We ran DFT-r2SCAN on cubic Mg6 Ni16 P7 in Fm-3m and found that its transport spin polarisation P_t (negative for minority spin) is 0.0 %, its minimum plasma frequency over all directions is 3.45 eV, its ω_p (maximum over directions) is 3.45 eV, its bulk resistivity times mean free path, ρ_0λ is 16.8 10⁻¹⁶ Ω m², its minimum ρλ over the transport axes is 16.8 10⁻¹⁶ Ω m² and its resistivity–mean free path product along the least favorable axis is 16.8 10⁻¹⁶ Ω m².